Calculated properties

Formula & Case & Theory & Remark & ⟨d⟩ of the stretching bonds [Å] \\
\hline
Si(110) with an adlayer of H & band of the Ge-H stretch of GeH bonded to Ge and two Si (2 modes per cell) at the reacting site before the step H* + H* → H2(g) (at two bonded surface atoms (Ge-H and Ge-H)), lateral cell size 1.3 nm² & rev-vdW-DF2 & - & 1.555 \\
a-SiO$_{2}$ with 4.1 surface OH sites per nm² & band of the Si-O stretch of OH bonded to Si (mixed with the motion of the slab's own bonds; 4 modes per cell) at the reacting site before the step O-H* + Hf(NEtMe)4 → O-Hf(NEtMe)3* + HNEtMe, lateral cell size 1.5 nm² & PBEsol & one small patch, and a learned potential made the glass & 1.630 \\
adsorbate-free β-Si$_{3}$N$_{4}$(0001) surface & band of the N-C stretch of CH3 bonded to N (mixed with the C-C stretch of CH3 bonded to C; skeletal bend at Si bonded to four N; the lower in wavenumber of 2 such; one mode per cell) at the reacting site after the step Hf(NEtMe)4 → Hf(NEtMe)3* + NEtMe*, lateral cell size 1.5 nm² & rev-vdW-DF2 & the product may have lower forms & 1.500 \\